1. amorphous Ga-Zn oxide (Ga:Zn = 1:2), O atom (neighbours Zn at 1.93 Å (which has 4 O), Zn at 1.97 Å (4 O), Zn at 2.14 Å (5 O), Zn at 2.24 Å (4 O); 2.74 Å from the defect) at interstitial H (charge -1; as H on metal; nearest metals Zn at 1.6 Å, Zn at 1.7 Å, Zn at 2.3 Å, Zn at 2.5 Å and Ga at 2.9 Å): r2SCAN ΔSCF (remark: not checked against measurements; a learned potential made the glass; usually not the lowest form at this charge; without the cell's charged background, about 0.2 eV higher per unit of positive charge) oxygen 1s core-level binding energy minus its mean value in the film without defects -1.01 eV
2. amorphous In3GaZn2O8 capped with amorphous Al2O3, O atom (bonded to 1 Ga at 1.84 Å, 1 Zn at 1.96 Å and 1 In at 2.05 Å; 1.5 Å from the defect's centre; 5.9 Å into the amorphous In3GaZn2O8 from the interface) at an O vacancy (charge 0; 6.8 Å into the amorphous In3GaZn2O8 from the interface) in a stack: r2SCAN ΔSCF on HSE06 geometries (remark: atoms' shifts narrowly missed their lab check; one small model of the interface; includes a wider rearrangement of the stack; atoms move off their sites) O 1s BE shift (reference: mean peak position inside the amorphous In3GaZn2O8, defect absent) -0.02 eV
3. clean hexagonal La2O3(0001), surface O atom (bonded to 3 La, and to Si of the adsorbate; 0.6 Å above the adsorbate-free surface's top heavy atom) beside reacted SiCl4 (split into Cl3Si (on La and O) and Cl (on La)), at a coverage of 0.83/nm²: r2SCAN ΔSCF on r2SCAN+rVV10 geometries (remark: its lab check passed, but had no case like this; the substrate's O line converged slowly; other products may be lower; a little less sure, as it converged slowly) O 1s core-level shift with respect to the substrate line 2.89 eV, ΔBE_final(O 1s) vs. substrate peak 1.01 eV
4. amorphous In-Ga-Zn-O (In:Ga:Zn = 1:2:1), O atom (neighbours Ga at 1.81 Å (which has 4 O), Zn at 2.08 Å (5 O), In at 2.14 Å (5 O); 2.91 Å from the defect) at interstitial H (charge -1; as H on metal; nearest metals Ga at 1.6 Å, Zn at 2.6 Å, Ga at 2.8 Å, Zn at 2.9 Å and In at 3.0 Å): HSE06 ΔSCF on r2SCAN geometries (remark: not checked against measurements; a learned potential made the glass; usually not the lowest form at this charge; includes a lasting rearrangement of the glass; without the cell's charged background, about 0.2 eV higher per unit of positive charge) oxygen 1s core-level binding energy minus its mean value in the film without defects -0.23 eV
5. tetragonal strontium titanium trioxide (I4/mcm, no. 140), Vac_O–La_Sr complex, charge +3, on the O site with 2 Ti at 1.96 Å and 4 Sr at 2.67 to 2.85 Å, atom: O with 2 Ti at 1.93 to 2.05 Å, 1 La at 2.63 Å and 3 Sr at 2.64 to 3.02 Å, 2.6 Å from the defect: PBEsol ΔSCF on r2SCAN geometries (remark: such values missed their lab check) O 1s XPS chemical shift vs. the equivalent site in the defect-free crystal 0.11 eV, O 1s core-level binding energy shift relative to the average over O sites in the perfect crystal 0.11 eV
6. hydroxylated β-Ga2O3(010), with 5.8 terminal OH and 5.8 bridging OH per nm², O atom (in CH3O; bonded to C, and to Ga of the surface; accepting an H bond from O) of the adsorbed product of the step OH* + MeOH → OMe* + H2O, coverage 0.73 per nm²: PBEsol ΔSCF on r2SCAN+rVV10 geometries (remark: not checked against measurements; the product may have lower forms) O 1s XPS chemical shift referenced to gaseous methanol (O bonded to H and C) -2.89 eV
7. amorphous In-Ga-Zn-O (In:Ga:Zn = 2:1:1), O atom (of those within 4 Å) whose 1s level changes most at an O vacancy (charge 0): LAK ΔSCF on r2SCAN geometries (remark: not checked against measurements; a learned potential made the glass; some sites may ionize in a larger cell; some sites include a lasting rearrangement of the glass) average O 1s chemical shift for oxygen bonded to 3 In (3 sites, relative to the mean oxygen binding energy in the defect-free film) -0.30 eV, O 1s core-level shift (CLS) from the mean O 1s binding energy of the defect-free film, averaged over the 3 sites with 3 In and 1 Zn nearest neighbours -0.12 eV, average O 1s chemical shift for oxygen bonded to 4 In (3 sites, relative to the mean oxygen binding energy in the defect-free film) 0.05 eV, mean shift in O 1s core-electron binding energy (ΔCEBE) across the 3 sites whose first coordination shell is 1 In, 1 Ga and 2 Zn, measured from the O average in the defect-free film 0.11 eV
8. rhombohedral lanthanum aluminium oxide, H_i–H_i complex, charge +2, atom: O with 1 H at 0.98 Å, 2 Al at 1.96 to 2.03 Å and 4 La at 2.59 to 3.03 Å, 1.0 Å from the defect: r2SCAN ΔSCF (remark: such values missed their lab check) O 1s XPS chemical shift relative to the defect-free host 2.63 eV, initial-state O 1s binding-energy shift with respect to the pristine crystal 2.06 eV, ΔEB(O 1s) due to final-state effects (vs. the pristine host) 0.57 eV
9. a-Al2O3/β-Ga2O3(-201), O atom (bonded to 3 Al at 1.77 to 1.82 Å; 2.3 Å from the defect's centre; 2.8 Å into the amorphous Al2O3 from the interface) at an O vacancy (charge +1; spin moment 1 μB; 4.4 Å into the amorphous Al2O3 from the interface) in a stack: HSE06 ΔSCF (remark: atoms' shifts narrowly missed their lab check; one small model of the interface; the glass has partly ordered; the mean of any spin-split line; includes this model's interface dipole) O 1s core-level shift (CLS) relative to the mean line inside the defect-free β-Ga2O3 1.23 eV
10. (010)-oriented monoclinic HfO2 between two (001)-oriented TiN electrodes, O atom (bonded to 3 Hf at 2.02 to 2.13 Å; 2.7 Å from the defect's centre; 4.5 Å into the monoclinic HfO2(010) from the electrode's outer plane) at interstitial C (2.1 Å into the monoclinic HfO2(010) from the electrode's outer plane) in a stack: r2SCAN ΔSCF (remark: atoms' shifts narrowly missed their lab check; one small model of the interface; the stack has a lower, rebuilt form; includes a wider rearrangement of the stack; atoms move off their sites; the shift's zero is unsure by a few tenths of an eV) O 1s core-level binding-energy shift ΔEB from the mean peak position 3 to 5.5 Å from the metal in monoclinic HfO2(010) with the defect absent -0.75 eV
11. amorphous In-Ga-Zn-O (In:Ga:Zn = 1:1:4), O atom (of a hydroxyl; neighbours Zn at 2.07 Å (which has 5 O), In at 2.25 Å (4 O), In at 2.27 Å (6 O); H at 0.984 Å; 0.98 Å from the defect) at an O vacancy holding two H (charge +2; as one H on metal and a hydroxyl; the missing O was bonded to 2 In and 2 Zn; nearest metals In at 1.9 Å, Zn at 2.1 Å, Zn at 2.2 Å, Ga at 3.1 Å and In at 3.2 Å): r2SCAN ΔSCF (remark: a learned potential made the glass; without the cell's charged background, about 0.2 eV higher per unit of positive charge) oxygen 1s core-level binding energy minus its mean value in the film without defects 0.86 eV
12. Si(001)–SiO2 interface, O atom (bonded to 2 Si at 1.64 to 1.66 Å with an angle of 144°; 3.7 Å from the defect's centre; 0.4 Å into the Si from the interface) at a Si dangling bond (backed by three Si, a model of the Pb1 centre) with added S (charge +1; at the interface) in a stack: HSE06 ΔSCF (remark: atoms' shifts narrowly missed their lab check; one small model of the interface) change in the same atom's O 1s binding energy on introducing the defect 0.47 eV